PW91 predicts that GaB3As4 in No. 160 has a D(E) averaged from about 0.2 eV below to about 0.2 eV above E_F of 0.048 states/eV per atom. DFT (r2SCAN) predicts that titanium monosilicide (TiSi) in No. 65 (at 2.5 GPa) has a D(E) averaged from about 0.2 eV below to about 0.2 eV above E_F of 0.501 states/eV per atom.